Computed values

Formula; Case; Theory; Remark; Result
low-density amorphous structure of InGaZnO4 at 5.24 grams per cubic centimetre; Ga atom (bonded to 4 O at 1.83 to 1.89 Å), quenched structure 8, no defects; r2SCAN with semicore states; "such values missed their lab check; a learned potential made the glass"; ⁷¹Ga C_Q 16.5 MHz
amorphous GaZnO_x (Ga/Zn = 2/1); "Ga atom (with a share of the trapped electrons; neighbours O at 1.85, 1.87 and 1.98 Å; nearest metal Ga at 2.60 Å; 1.66 Å from the defect) at an O vacancy (charge 0; the missing O was bonded to 2 Ga and 1 Zn; nearest metals Ga at 1.5 Å, Ga at 1.7 Å, Zn at 2.2 Å, Ga at 3.2 Å and Ga at 3.3 Å)"; HSE06 on r2SCAN geometries; "such values missed their lab check; a learned potential made the glass"; "⁷¹Ga C_Q 24.4 MHz; η (EFG) 0.52"